Calculated properties

We ran GGA-PBEsol on B2 ScAl (Pm-3m) and found that its mean atomic volume is 19 Å³/atom.

When PbMoF6 (P-1) is calculated with r²SCAN, the mean atomic volume is 13 Å³/atom.

We ran r²SCAN+rVV10 on trigonal Mg1 S1 Se1 Zn1 (P3m1) and found that its mean atomic volume is 23 Å³/atom.

We ran r²SCAN on half-Heusler NbRuSb (F-43m) and found that its mean atomic volume is 19 Å³/atom.